1. Ni5S5O3 [Cm]: HSE06 hybrid DFT (remark: doubtful: it includes the strain energy of another functional's geometry) ΔH_mix relative to Ni5O8 (C2/m) and Ni5S8 (C2/m) 222.2 meV/atom